DFT results

With rev-vdW-DF2//r2SCAN+rVV10, we obtain for the reaction CH2CH(CH3)2* → H* + CH2C(CH3)2(g) (β-hydride elimination; the group's β H atom goes to the Si atom that bore the alkyl) at the two atoms of one dimer (Si-CH2CH(CH3)2 and Si-H) on otherwise H-covered Si(001)-2×1 (2.36 nm² cell) (remark: not checked against measurements) a reaction barrier of 2.74 eV and a backward activation energy from the adsorbed product complex of 1.54 eV.
Calculations on the gas-phase reaction Zr(SiH3)Cl3 → Zr(SiH3)Cl2 + Cl with ωB97M(2)//PBE0-D3(BJ) (remark: not checked against measurements) yield a bond dissociation energy at 298 K (as an enthalpy) of 499.2 kJ mol⁻¹.
Calculations on a free-standing (110) slab, 0.73 nm thick, of cobalt metal (Fm-3m) (6 monolayers) with r2SCAN on rescaled PBEsol geometries yield a max. site magnetic moment of 1.98 μ_B, an algebraically smallest magnetic moment on any atom (largest moment defined as positive) of 1.82 μ_B and a net magnetic moment per 6-atom cell (sum of atomic moments) of 11.38 μ_B.
With B2GP-PLYP-D3(BJ)//ωB97X-D3(BJ), we obtain for the gas-phase dissociative ionization e⁻ + AlCl2(NHMe) → AlCl2 + NHMe⁺ (rearranged) + 2 e⁻ (remark: not checked against measurements) a thermochemical threshold at 0 K of 10.21 eV.
Calculations on the reaction Ru(dmbd)(CO)3(g) + 3 CH3OH(g) → Ru(s) + dmbd(g) + 3/2 CO2(g) + 3 HCHO(g) + 3/2 CH4(g) (dmbd: 2,3-dimethylbutadiene) with RPBE//rev-vdW-DF2 (remark: this method missed its lab check, putting depositions too far uphill) yield an electronic energy of reaction of 0.59 eV, a free energy change of the reaction at 200 °C, 1 bar of each gas of -1.59 eV, a free energy change of the reaction at 300 °C, 1 bar of each gas of -1.97 eV and a free energy change of the reaction at 400 °C, 1 bar of each gas of -2.34 eV.
Calculations on the ligand redistribution MoO2Br2(g) + SiH2Cl2(g) → MoO2BrCl(g) + SiH2BrCl(g) with ωB97X-D3(BJ) yield a length of the newly formed Mo–Cl bond in the first product of 2.24 Å, a Mayer bond index for the Mo-Cl bond formed in the first product of 1.00, a Hirshfeld atomic charge of molybdenum in product 1 of 0.86 e, a new Si–Br bond length in the second product of 2.20 Å, a Mayer bond order of the second product's new silicon–bromine bond of 1.18 and a Hirshfeld charge of the silicon atom in the second product of 0.33 e.
Calculations on fluorine at an interstitial site in nickel monosilicide (Pnma) (another low-energy site, F with 1 Si and 3 Ni neighbors, 1.02 Å from the nearest ideal Si lattice position) with DFT (r2SCAN) yield a shortest F-Si interatomic distance of 1.68 Å and a shortest F-Ni interatomic distance of 2.01 Å.
With HSE06 ΔSCF on r2SCAN+rVV10 geometries, we obtain for a surface O atom (bonded to 3 Hf, and to Mo of the adsorbate; 0.6 Å below the adsorbate-free surface's top heavy atom) beside the adsorbed product of the step MoF6 → MoF5* + F* on clean m-HfO2(-111) (adsorption density 0.76 nm⁻²) (remark: its lab check passed, but had no case like this; the product may have lower forms) an O 1s core-level binding energy (CLBE, from the surface's pre-adsorption vacuum level, aligned to one measured peak) of 535.82 eV and an O 1s binding energy shift relative to the substrate peak of 0.34 eV.
Calculations on gaseous SiMe3I (name: iodotrimethylsilane) with ωB97M-V//ωB97X-D3(BJ) yield an I 5p component of the MO emptied upon vertical ionization of 92 %, a C 2p component of the MO emptied upon vertical ionization of 6 % and a root-mean-square radius of the orbital emptied on vertical ionisation of 1.7 Å.
Calculations on O interstitial in a TaN(001)/amorphous Al2O3/TaN(001) stack (interface 2, 1.8 Å from the electrode's surface plane, 8.0×10¹³ /cm²) with hybrid DFT (HSE06) (remark: one site in one model; another form of the defect shifts it differently; only its sign was checked against measurements) yield an electron barrier shift (positive for an increase in effective work function) of 0.05 eV.
With a mean-field microkinetic model on rev-vdW-DF2 (worse than guessing on published processes), we obtain for thermal ALD of CoAl on Al/Co-terminated CoAl(110) from CoCp2, then Al(CH3)3 (doses: 10 Pa for 2 s then 100 Pa for 10 s, with 5 s purges) (remark: this model missed its lab check; the model has no sink for the precursor's carbon, so any that stays limits growth; no growth of CoAl, with solid C favoured; that may be false, as this functional puts deposition too far uphill) a net number of Al atoms deposited per unit area per cycle at 400 °C of 0.00 atoms/nm² and a net number of Co atoms deposited per unit area per cycle at 400 °C of 0.00 atoms/nm².
With a collision-limit estimate on PBE0-D3(BJ), we obtain for the gas-phase reaction InBr3 → InBr2 + Br (remark: not checked against measurements) an upper-limit estimate of log10(k∞ / s⁻¹) at T = 200 °C of -15.9, an upper-limit estimate of log10(k∞ / s⁻¹) at T = 300 °C of -10.1 and an upper-limit estimate of log10(k∞ / s⁻¹) at T = 400 °C of -6.0.
With r2SCAN on r2SCAN+rVV10 geometries, we obtain for reacted WF6 (split into F4W (on Al and Ru) and 2 × F (on Al and Ru)) on clean RuAl(110) slab (adsorption density 1.00 nm⁻²) (remark: other products may be lower) a work function Φ of the adsorbate/substrate system of 5.21 eV.
Calculations on substitutional Nb on the Ti site in amorphous TiN (site average) with RPBE on r2SCAN geometries (remark: not checked against measurements; a learned potential made the glass; sites were chosen for an easy hop of the host's atom) yield a barrier to jump into a neighbouring Ti vacancy of 1.95 eV.
Calculations on the oxygen-phosphorus pair (O_N–P_Si) in β-trisilicon tetranitride (charge 0, Cs symmetry, atom: the defect's O, with 2 Si as neighbours) with HSE06 at r2SCAN's lattice yield an Einstein frequency along the stiffest axis (all other atoms fixed) of 892 cm-1.
Calculations on the reaction Ni(Me-amd)* → Ni* + Me-amd* on Al/Ni-terminated NiAl(110) precovered with 12.8 Al per nm² (0.94 nm² cell, Me-amd: N,N'-dimethylacetamidinate) with RPBE//rev-vdW-DF2 (remark: the surface itself rearranges; the top lies below the separated reactants or products) yield a barrier height from the adsorbed reactant to the transition state of 0.15 eV, an activation barrier for the back reaction starting from separately adsorbed products of -0.07 eV and an ETS(covered) − ETS(clean), both relative to the gas phase of -2.60 eV.
With transition-state theory on optB88-vdW//r2SCAN+rVV10, we obtain for the reaction MoCl5 → MoCl4* + Cl* at a full inhibitor layer of 1-hexyne (bound by BuCCH → C6H9* + ½ H2; 5.6 per nm²) on bare TiN(100) (1.78 nm² cell, gas at 10 Pa) (remark: not checked against measurements; from a constrained structure, not a true saddle; the adsorbed precursor is ionized, so this holds only at about one per cell; the inhibitors move aside, over an unknown barrier; the rate leaves out the wait in a deeper state, so may be far too fast; the top may be a constrained point on the way into the layer; with estimated vibrations) a base-10 logarithm of the per-site net rate in s⁻¹ at 250 °C, assuming no competing reactions of -1.5, a base-10 logarithm of the per-site net rate in s⁻¹ at 400 °C, assuming no competing reactions of -1.3 and a base-10 logarithm of the per-site net rate in s⁻¹ at 550 °C, assuming no competing reactions of -1.2.
Calculations on the reaction HF(g) → HF(surface, split or whole) on originally bare (10-10) face of wurtzite-type ZnO after uptake of 8.9 HF molecules per square nanometer (surface unit cell of 1.34 nm²) with RPBE//r2SCAN+rVV10 (remark: not checked against measurements; a rebuilt layer, which a real surface needn't reach) yield an average reaction energy from zero to this coverage of -1.04 eV and an average ΔE of reaction over the coverage range from 6.0 per nm² to the present coverage of -0.89 eV.
With r2SCAN on r2SCAN+rVV10 geometries, we obtain for a Cl atom (bonded to In; one of 3 alike) of gaseous indium trichloride (InCl3) (gas phase, single molecule) a ground-state partial charge on Cl from Bader analysis of -0.53 e and a Bader charge on core-ionised Cl, counting the hole's positive charge of 0.15 e.
With rev-vdW-DF2, we obtain for Ni(111) slab with a CH3C adsorbate layer (0.85 nm² surface supercell) a work function Φ at 9.4 nm⁻² of 3.20 eV, a Bader net charge per adsorbed species (mean) at 9.4/nm² of -0.35 e, a work function Φ at 10.6 nm⁻² of 3.10 eV and a Bader net charge per adsorbed species (mean) at 10.6/nm² of -0.35 e.
With ωB97M-V//ωB97X-D3(BJ), we obtain for the gas-phase dissociation Rh(Me-amd)(C2H4)⁻ → Rh(C2H4) + Me-amd⁻ (Me-amd: N,N'-dimethylacetamidinato) (remark: not checked against measurements) an energy change on dissociation at 0 K of 2.13 eV.
Calculations on an O atom (bonded to 3 In and 1 Zn; 2.66 Å from the defect) at interstitial H (charge -1; as H on metal; nearest metals In at 1.9 Å, In at 1.9 Å, In at 2.9 Å, Zn at 3.3 Å and Ga at 3.4 Å) in amorphous indium gallium zinc oxide with an atomic ratio of In:Ga:Zn = 2:1:1 with DFT (r2SCAN) (remark: such values missed their lab check; a learned potential made the glass; usually not the lowest form at this charge; the sign means little, as η is near 1) yield a ¹⁷O quadrupole coupling constant (C_Q) of -2.60 MHz and an asymmetry parameter of the nuclear quadrupole interaction of 0.91.
Calculations on the gas-phase reaction BH2(NMe2) → BH(NMe2) + H with a collision-limit estimate on PBE0-D3(BJ) (remark: not checked against measurements) yield an upper-limit estimate of log10(k∞ / s⁻¹) at T = 200 °C of -29.9, an upper-limit estimate of log10(k∞ / s⁻¹) at T = 300 °C of -21.7 and an upper-limit estimate of log10(k∞ / s⁻¹) at T = 400 °C of -15.9.
Calculations on the transition state of the gas-phase protolysis Ru(EtCp)(dmpd) + CH3OH → Ru(CH3O)(EtCp) + Hdmpd (singlet path; Hdmpd: 2,4-dimethyl-1,3-pentadiene, dmpd: 2,4-dimethylpentadienyl) with ωB97X-D3(BJ) yield a forming H–C bond length of 1.35 Å and a MBO(H···C) for the bond being formed of 0.57.